Calculated properties

formula  space group  system  theory  remark  principal ¹¹⁵In hyperfine coupling constant of smallest magnitude [MHz]  intermediate-magnitude principal value of the ¹¹⁵In hyperfine tensor [MHz]  A(¹¹⁵In) principal value (largest in magnitude) [MHz]
bixbyite In2O3  Ia-3  Cr on In's site, charge +2, spin 1/2, on the In site with 6 O at a mean 2.19 Å, about C2 symmetry, nucleus: In with 6 O at 2.16 to 2.33 Å, 3.73 Å from the atom with the most spin, mean of 2 alike  HSE06  the isotropic part lacks core polarization  14.4  14.6  16.5
zinc-blende InP  F-43m  In on P's site, charge 0, spin 1, about C3v symmetry, nucleus: In with 4 P at 2.55 to 2.56 Å, 6.48 Å from the atom with the most spin, mean of 6 alike  HSE06  the isotropic part lacks core polarization  22.5  23.1  34.0